{"formula": "C₁₂H₂₀CoN₂O₁₂", "sg": "No. 12", "case": "at 0.5 GPa", "xc": "rVV10", "highest spin moment of any atom [μ_B]": 2.613}
{"formula": "carbon dioxide", "sg": "No. 60", "case": "at 1.5 GPa", "xc": "r2SCAN+D3(BJ)", "effective mass of electrons [m0]": 0.73}
{"formula": "W₂MoO₆", "sg": "No. 162", "xc": "MS-PBEl", "near-Fermi-level density of states (DOS, window half-width ≈ 0.2 eV) [states/eV per atom]": 0.420}
{"formula": "B1 zinc monoxide", "case": "-0.5% uniaxial strain along [111]", "lab value": "unstrained ZnO (wurtzite, P63mc): hole mass 0.59 m_e (single value)", "xc": "HSEsol", "remark": "doubtful", "hole eff. mass (directional harmonic avg.) [m0]": 0.730}
{"formula": "rock-salt indium mononitride", "sg": "No. 225", "xc": "PET-OMAD-S (machine-learned potential)", "Hill-averaged shear modulus GH [GPa]": 99.70, "E_VRH [GPa]": 250.7, "elastic constant C11 [GPa]": 270.6, "elastic constant C12 [GPa]": 122.7, "elastic constant C44 [GPa]": 121.8, "Poisson's ratio (Hill)": 0.257}
{"formula": "In3Ga4P6As", "sg": "Cm", "case": "-2.25% biaxial strain in the (100) plane, other dimensions held", "xc": "HSE06", "calculated Eg (direct) [eV]": 2.050}
{"formula": "LiYTi₂O₆", "sg": "No. 146", "xc": "r2SCAN+rVV10", "remark": "doubtful", "hole eff. mass (directional harmonic avg.) [m0]": 6.098}
{"formula": "KLaSn₂O₆", "sg": "No. 121", "case": "+1% biaxial strain in the (001) plane", "xc": "r2SCAN", "strain along the (001) plane normal [%]": -0.695}